DFT results

Calculations on gaseous InMeF2 (name: difluoro(methyl)indium) with ωB97M-V without VV10//ωB97X-D3(BJ) yield a dipole moment of 4.61 D.
Calculations on a pair of neutral Kr and Re atoms in vacuum (lowest electronic state found, positive if the Re end is positive) with scalar-relativistic r²SCAN yield a dipole moment (3.75 Å apart) of -0.47 D.
Calculations on a pair of neutral Ba and W atoms in vacuum (lowest electronic state found, positive if the W end is positive) with scalar-relativistic r²SCAN yield a dipole moment (0.4 Å apart) of 0.48 D, a dipole moment (0.45 Å apart) of -0.40 D, a dipole moment (0.5 Å apart) of -0.83 D, a dipole moment (0.6 Å apart) of -1.90 D, a dipole moment (0.7 Å apart) of -5.81 D and a dipole moment (0.8 Å apart) of -6.10 D.
With scalar-relativistic r²SCAN, we obtain for a pair of neutral Cs and Hf atoms in vacuum (lowest electronic state found, positive if the Hf end is positive) a dipole moment (2.6 Å apart) of -6.44 D, a dipole moment (2.8 Å apart) of -6.90 D and a dipole moment (3 Å apart) of -7.27 D.
Calculations on gaseous SiCl2(NMe2)2 with PBE0-D3(BJ) yield a dipole moment of 2.61 D, a HOMO energy of -6.85 eV, a theoretical HOMO-LUMO gap of 6.56 eV, a zero-point energy of 447.1 kJ/mol, a standard entropy at 298 K of 466 J/(mol K) and a harmonic wavenumber of the strongest infrared band of 1033 cm-1.
Calculations on gaseous [InCl2(OtBu)]2 with PBE0-D3(BJ) yield a dipole moment of 0.06 D, a HOMO energy of -8.79 eV, a theoretical HOMO-LUMO gap of 6.64 eV, a zero-point energy of 675.0 kJ/mol, a standard entropy at 298 K of 687 J/(mol K) and a harmonic wavenumber of the strongest infrared band of 941 cm-1.
With rev-vdW-DF2, we obtain for gaseous In(tBu)3 (from the crystal with space group P21/c, 4 formula units per primitive cell) a dipole moment of 0.15 D and a mean In-C bond length of 2.249 Å.
With PBE0-D3(BJ), we obtain for gaseous Hf(OMe)4(NCMe) (NCMe: acetonitrile) a dipole moment of 6.61 D, a HOMO energy of -6.90 eV, a theoretical HOMO-LUMO gap of 6.22 eV, a zero-point energy of 554.8 kJ/mol, a standard entropy at 298 K of 650 J/(mol K) and a harmonic wavenumber of the strongest infrared band of 1226 cm-1.
With ωB97M-V without VV10//ωB97X-D3(BJ), we obtain for gaseous HfCp(NMe2)2 (name: (cyclopentadienyl)bis(dimethylamido)hafnium) a dipole moment of 0.25 D.
Calculations on gaseous IrMeF2 (name: difluoro(methyl)iridium) with ωB97M-V without VV10//ωB97X-D3(BJ) yield a dipole moment of 0.84 D.
Calculations on gaseous IrMe(CO)4 (name: tetracarbonyl(methyl)iridium) with ωB97M-V without VV10//ωB97X-D3(BJ) yield a dipole moment of 0.53 D.
Calculations on gaseous MoO(OEt)4 with PBE0-D3(BJ) yield a dipole moment of 2.94 D, a HOMO energy of -7.82 eV, a theoretical HOMO-LUMO gap of 5.29 eV, a zero-point energy of 749.7 kJ/mol, a standard entropy at 298 K of 595 J/(mol K) and a harmonic wavenumber of the strongest infrared band of 1127 cm-1.